compound & case & method & remark & result \\
\hline
a-InGaZnO4 cooled at a rate of 3 × 10¹² K/s & Ga atom (with a share of the trapped electrons; neighbours O at 1.82, 1.84 and 1.86 Å; nearest metal Ga at 2.37 Å; 1.73 Å from the defect) at an O vacancy (charge 0; the missing O was bonded to 3 Ga; nearest metals Ga at 1.7 Å, Ga at 1.9 Å, Ga at 2.4 Å, Ga at 2.8 Å and Zn at 3.3 Å) & LAK ΔSCF on r2SCAN geometries & not checked against measurements; a learned potential made the glass & Ga 2p core-level shift (CLS) from the mean Ga binding energy in the pristine film -0.61 eV \\
clean (101) surface of anatase TiO2 with 3.4 O nm⁻² exchanged for Br at a ratio of 2 Br per O & in-plane supercell area: 1.16 nm2 & r2SCAN+rVV10 & from a provisional projection & average Ti-O back-bond ICOHP before surface modification (bonds that stay intact, surface Ti that receives 1 added Br) -4.18 eV; mean ICOHP per intact Ti–O back bond in the modified surface, surface Ti carrying 1 added Br -4.42 eV \\
aqueous oxidation of the Si-Si bond of SiH2(OH)-SiH2BH3⁻ (a cluster model of boron-doped silicon) by peracetic acid & 3 additional explicit water molecules, 1 M etchant, single-step oxidation, alternative to the lowest pathway found & r2SCAN-D4/SMD//B3LYP-D4 & this method missed its lab check & Gibbs free energy barrier at 25 °C (largest rise from the reactants or any preceding minimum) 49.1 kJ mol⁻¹ \\
NH2⁺ + W(NH2)2 + 2e⁻ fragmentation channel of gas-phase W(NH2)3 under electron impact & - & ωB97M-V//ωB97X-D3(BJ) & not checked against measurements; a ground state's spin is unsure & 0 K thermochemical threshold energy 15.28 eV \\